orthorhombic NdCu₂Al₅ (Immm) was studied in r2SCAN meta-GGA, where its average volume per atom equals 17.1 Å3/atom.
the Si₀.₂₈₁₂₅Ge₀.₇₁₈₇₅/Si₀.₈₇₅Sn₀.₁₂₅ interface on Ge(001) was studied in HSE06+SOC, where its conduction-band offset (Si₀.₈₇₅Sn₀.₁₂₅ minus Si₀.₂₈₁₂₅Ge₀.₇₁₈₇₅) equals -0.374 eV and its calculated band gap Eg of Si₀.₂₈₁₂₅Ge₀.₇₁₈₇₅ equals 0.774 eV.
Td-TaIrTe₄(001) grown on L10 platinum manganese (110) was studied in r2SCAN+rVV10, where its interfacial work of separation equals 1.27 J m⁻², its smallest cross-interface atomic separation equals 2.57 angstrom and its work function of TaIrTe₄ minus that of MnPt equals -0.295 eV.
Within r2SCAN with HSE06 band edges, a La₅Si₃/silicon(001) Schottky junction is found to have an n-type SBH of 0.244 eV and a p-type SBH of 0.875 eV.
orthorhombic FeAl₆(001) grown on fcc copper(111), fit 4 was studied in r2SCAN+rVV10, where its interfacial work of separation equals 3.00 J m⁻², its smallest cross-interface atomic separation equals 2.31 angstrom and its work function of FeAl₆ minus that of Cu equals -0.352 eV.
A15 trichromium silicide (111) grown on hexagonal niobium disilicide (0001) was studied in r2SCAN+rVV10, where its interfacial work of separation equals 4.71 J m⁻², its smallest cross-interface atomic separation equals 2.29 angstrom and its work function of Cr₃Si minus that of NbSi₂ equals 0.0889 eV.
a GeBi₂Te₄/cadmium iodide van der Waals heterostructure was studied in r2SCAN+rVV10, where its binding energy per unit area equals 11.2 meV/Å^2, its van der Waals gap equals 3.77 angstrom and its interfacial dipole equals 0.0696 eV.
Within r2SCAN+rVV10, Pn-3m Cu2O(111) on P42/nmc HgI2(001) is found to have an interfacial work of separation of 0.592 J m⁻², a smallest cross-interface atomic separation of 2.21 angstrom and an interfacial dipole of 0.218 eV.
Amm2 KNbO3(010) on P42/mnm SnO2(100) was studied in r2SCAN+rVV10, where its interfacial work of separation equals 1.40 J m⁻², its smallest cross-interface atomic separation equals 2.02 angstrom and its interfacial dipole equals -1.41 eV.
the trigonal magnesium bromide (0001)/cubic silicon(111) interface was studied in r2SCAN+rVV10 with HSE06 band edges, where its valence-band offset (MgBr₂ minus Si) equals -2.85 eV and its conduction-band offset (MgBr₂ minus Si) equals 1.49 eV.
Within r2SCAN meta-GGA, monoclinic VAs₂(201̄) surface (C2/m) is found to have an electron work function of 4.99 eV.
hexagonal tantalum diboride (101̄1) grown on cubic yttrium oxide (110) was studied in r2SCAN+rVV10 (remark: this method failed a lab check: work of separation), where its interfacial work of separation equals 1.28 J m⁻².
fcc aluminum(100) grown on cubic ScNiBi(100) was studied in r2SCAN+rVV10 (remark: this method failed a lab check: work of separation), where its interfacial work of separation equals 2.25 J m⁻².
Within r2SCAN+rVV10, hexagonal magnesium diboride (101̄1) grown on bcc tungsten(110) is found to have an interfacial work of separation of 4.46 J m⁻², a smallest cross-interface atomic separation of 2.23 angstrom and a work function of MgB₂ minus that of W of -1.36 eV.
the tetragonal tin dioxide (100)/cubic lead sulfide (100) interface was studied in r2SCAN+rVV10 with HSE06 band edges, where its valence-band offset (SnO₂ minus PbS) equals -3.85 eV and its conduction-band offset (SnO₂ minus PbS) equals -1.44 eV.
rock-salt neodymium monotelluride (100) grown on rhombohedral NaTmS₂(101̄4) was studied in r2SCAN+rVV10 (remark: this method failed a lab check: work of separation), where its interfacial work of separation equals 0.379 J m⁻².
tetragonal Ta₂Ni(211) grown on tetragonal lithium cyanamide (213) was studied in r2SCAN+rVV10, where its smallest cross-interface atomic separation equals 2.08 angstrom and its interfacial dipole equals 1.30 eV.
Within r2SCAN+rVV10 with HSE06 band edges, I4/mmm NbPd3(112) on P3221 SiO2(10-10) (remark: this method failed a lab check: a barrier's change between two metals on one substrate) is found to have an n-type SBH of 3.80 eV and a p-type SBH of 4.06 eV.
Within r2SCAN+rVV10, cubic germanium(100) grown on orthorhombic calcium zirconate (010) is found to have an interfacial work of separation of 1.17 J m⁻², a smallest cross-interface atomic separation of 1.87 angstrom and an interfacial dipole of 1.22 eV.
a titanium monosilicide/indium phosphide (001) Schottky junction was studied in r2SCAN with HSE06 band edges (remark: this method failed a lab check: a barrier's change between two contacts on one III–V crystal; this method failed a lab check: a barrier's change between two nitrides or other such compounds on Si or Ge), where its n-type SBH equals 0.324 eV and its p-type SBH equals 1.01 eV.
monoclinic In₃AsP₂(133̄) surface (Cc) was studied in r2SCAN+rVV10, where its surface energy γ equals 0.79 J m⁻².
Within r2SCAN+rVV10, 1T-PtTe₂(0001) grown on orthorhombic Ag₂BaSnS₄(010) (remark: this method failed a lab check: work of separation) is found to have an interfacial work of separation of 0.299 J m⁻².
the monoclinic yttrium orthosilicate (101̄)/scheelite-type hafnium germanate (112) interface was studied in r2SCAN+rVV10 with HSE06 band edges, where its valence-band offset (Y₂SiO₅ minus HfGeO₄) equals -0.869 eV and its conduction-band offset (Y₂SiO₅ minus HfGeO₄) equals -0.552 eV.
Within r2SCAN+rVV10 with HSE06 band edges, Au(001) on HfO2(101) (tetragonal zirconia structure) is found to have an n-type SBH of 2.69 eV. Experimentally, Au on HfO2 has a Schottky barrier for electrons of 3.7 eV (ALD film on (100) Si, internal photoemission).